First-principles data

Within r2SCAN+U, vanadium(V) oxide (V2O5) (C2/m) is found to have an energy of formation of -2.25 eV/atom. In experiments on V2O5 (Pmmn), the formation enthalpy is -370.6 kcal/mol (298.15 K).